Computed values

Compound & Case & Theory & Remark & Bond-averaged H-O ICOHP for added H atoms with O coordination number 1 [eV] & avg. H-O bond order from ICOBI, added H on 1 O \\
\hline
a rearranged form of amorphous SiO2 with free OH, after adsorbing 1.4 HCl per nm² & 1.45 nm² cell & r2SCAN+rVV10 & a rebuilt layer, which a real surface needn't reach; from a provisional projection; one patch of a glass that a learned potential made & -9.30 & 0.78 \\
initially bare amorphous Al2O3, after adsorbing 2.7 HBr per nm² & 1.11 nm² cell & r2SCAN+rVV10 & a rebuilt layer, which a real surface needn't reach; from a provisional projection; one patch of a glass that a learned potential made & -8.81 & 0.71 \\
fluorinated anatase TiO2(101), with 5.2 terminal F and 5.2 bridging F per nm², after adsorbing 6.9 HF per nm² & 1.16 nm² supercell & r2SCAN+rVV10 & a rebuilt layer, which a real surface needn't reach; from a provisional projection & -9.27 & 0.71 \\